First-principles data

r²SCAN predicts that silver tellurite (P21/c, #14) has a number of 4d electrons per silver atom in filled states of 9.9, a centre of gravity of the occupied Ag 4d states with respect to the top of the valence band of -1.98 eV, a number of 5s electrons per tellurium atom in filled states of 1.3, a centre of gravity of the occupied Te 5s states with respect to the top of the valence band of -8.81 eV, a number of 5p electrons per tellurium atom in filled states of 2.0 and a centre of gravity of the occupied Te 5p states with respect to the top of the valence band of -4.76 eV.